First-principles data

1. orthorhombic NbGe2 (space group Fddd, no. 70), (011) surface: r²SCAN surface formation energy 1.46 J m⁻²
2. tetragonal Mg4FeRh5 (space group P4/mmm, no. 123), (001) surface: r²SCAN surface formation energy 1.74 J m⁻²
3. orthorhombic NaCa2PbSe3Br (space group Pmmm, no. 47), (100) surface: r²SCAN (remark: may be polar) surface formation energy 0.38 J m⁻²
4. rhombohedral MgPo (space group R-3m, no. 166), (01-18) surface: r²SCAN+rVV10 surface formation energy 0.44 J m⁻²
5. monoclinic ZnGa2SnN4 (space group Pc, no. 7), (230) surface: r²SCAN surface formation energy 1.70 J m⁻²
6. rhombohedral Ca3La4Si4S5 (space group R-3m, no. 166), (10-14) surface: r²SCAN surface formation energy 0.90 J m⁻²
7. hexagonal BaAgSb (space group P63/mmc, no. 194), (11-24) surface: r²SCAN surface formation energy 0.61 J m⁻²
8. orthorhombic Be3TeSe2 (space group Cmc21, no. 36), (100) surface: r²SCAN+rVV10 surface formation energy 0.58 J m⁻²
9. trigonal CaAg2S2 (space group P-3m1, no. 164), (0001) surface: r²SCAN surface formation energy 0.47 J m⁻²
10. NbNOF6 (space group I213), (310) surface: r²SCAN+rVV10 surface formation energy 0.21 J m⁻²
11. Cd4BeSe5 (space group I-4), (121) surface: r²SCAN+rVV10 (remark: may be polar) surface formation energy 0.67 J m⁻²
12. tetragonal Sr3RuO5 (space group P4/mmm, no. 123), (001) surface: r²SCAN surface formation energy 0.75 J m⁻²